First-principles data

* Pd₂LiBi [Pm-3m]: DFT-PBE DOS near E_F (about ±0.4 eV) 0.378 states/eV per atom
* BaTaIr6Si4 [P6/mmm]: DFT-PBE (remark: doubtful) DOS near E_F (about ±0.4 eV) 0.556 states/eV per atom
* Ti₂Pt₂GeSi [Pmn2₁], +1% uniaxial strain parallel to [010]: rSCAN (remark: doubtful: the average over energy may be far from the value at the Fermi level itself, and can even change the other way) DOS near E_F (about ±0.4 eV) 0.388 states/eV per atom
* Nb₄AlC₃ MAX phase: WC DOS near E_F (about ±0.4 eV) 0.288 states/eV per atom
* Ru₂Co₃Si₁₀ [R-3m]: DFT-PBE DOS near E_F (about ±0.4 eV) 0.384 states/eV per atom
* TiTa₅Ir₆ [P2/m], under 12 GPa pressure: r2SCAN+rVV10 DOS near E_F (about ±0.4 eV) 0.561 states/eV per atom
* Al₁₃Os₄ [C2/m], ε = +1.5% along [100], all other strain components zero: DFT-PBE DOS near E_F (about ±0.4 eV) 0.252 states/eV per atom, energy relative to the unstrained structure 2.743 meV per atom, uniaxial stress (+ tensile, − compressive) 3.687 GPa
* W2NbCN2 [Cm], Cm order with 56% unlike pairs: TPSS DOS near E_F (about ±0.4 eV) 0.377 states/eV per atom
* WMo₇N₈ [P3m1], (0001) in-plane biaxial strain of +1%, no out-of-plane cell relaxation: DFT-r2SCAN DOS near E_F (about ±0.4 eV) 0.358 states/eV per atom, average in-plane stress (σ_xx + σ_yy)/2 (tensile > 0) 7.228 GPa
* Nb₂WMoS₈ [P3m1], biaxial ε_∥ = +3%, (0001) plane: DFT-PBEsol (remark: doubtful) DOS near E_F (about ±0.4 eV) 0.369 states/eV per atom
* HfCoNiSi2 [C2]: DFT-PBEsol DOS near E_F (about ±0.4 eV) 0.612 states/eV per atom, spin polarisation near the Fermi level 0.64 %, maximum local spin moment 0.257 Bohr magnetons
* TiCrC₂ [R-3m]: DFT-PBEsol (remark: doubtful) DOS near E_F (about ±0.4 eV) 0.597 states/eV per atom
* V₆O₁₃ (hexavanadium tridecaoxide) [C2/m], biaxial ε_∥ = -1.5%, (001) plane: DFT (LDA) DOS near E_F (about ±0.4 eV) 0.363 states/eV per atom, spin polarisation near the Fermi level 46.18 %, maximum local spin moment 1.052 Bohr magnetons
* W₃AlC₂ [P6₃/mmc], biaxial ε_∥ = +2.25%, (0001) plane: DFT-PBEsol DOS near E_F (about ±0.4 eV) 0.622 states/eV per atom, energy relative to the unstrained structure 16.32 meV per atom, average in-plane stress (σ_xx + σ_yy)/2 (tensile > 0) 9.271 GPa
* CoMnVS₄ [Imma]: DFT-PBE DOS near E_F (about ±0.4 eV) 0.543 states/eV per atom, spin polarisation near the Fermi level 29.67 %, maximum local spin moment 3.755 Bohr magnetons
* HfNb₂TiO₈ [Cmm2], biaxial ε_∥ = +1.5%, (010) plane: DFT-PBEsol (remark: doubtful: the average over energy may be far from the value at the Fermi level itself, and can even change the other way) DOS near E_F (about ±0.4 eV) 0.474 states/eV per atom
* WSiC₂ [Pm], +0.5% uniaxial strain parallel to [010]: DFT-r2SCAN DOS near E_F (about ±0.4 eV) 0.318 states/eV per atom, energy relative to the unstrained structure 0.257 meV per atom, uniaxial stress (+ tensile, − compressive) 1.623 GPa
* Au₃Al₂GaTe₆ [Cm]: DFT-PBE DOS near E_F (about ±0.4 eV) 0.264 states/eV per atom
* TaNb3O8 [Cmmm], +1% uniaxial strain along [001], other dimensions held: DFT-PBE DOS near E_F (about ±0.4 eV) 0.476 states/eV per atom
* Hf₃TaTi₂N₆ [C2/m]: DFT (LDA) DOS near E_F (about ±0.4 eV) 0.419 states/eV per atom
* ZrHfSi₄ [P2/c]: AM05 DOS near E_F (about ±0.4 eV) 0.331 states/eV per atom
* Zr₂CN [P4/mmm]: DFT (LDA) DOS near E_F (about ±0.4 eV) 0.248 states/eV per atom
* Mn4Ni3Pd [Im-3m], at 12 GPa: DFT (LDA) DOS near E_F (about ±0.4 eV) 0.916 states/eV per atom, maximum local spin moment 2.850 Bohr magnetons
* TaVNbCN₂ [Amm2], biaxial ε_∥ = -3%, (010) plane: DFT (LDA) DOS near E_F (about ±0.4 eV) 0.337 states/eV per atom